- InGaZnO$_4$ (amorphous), In atom (bonded to 5 O; to 6 O without the defect; 2.33 Å from the defect) at an O vacancy holding one H (charge +1; as H on metal; the missing O was bonded to 1 In, 1 Ga and 2 Zn; nearest metals Ga at 1.9 Å, In at 2.3 Å, Zn at 2.6 Å, Zn at 3.1 Å and In at 3.6 Å): HSE06 on r2SCAN geometries (remark: such values missed their lab check, which had only other elements; a learned potential made the glass; includes a lasting rearrangement of the glass) C_Q (e²qQ/h) of ¹¹⁵In -273 MHz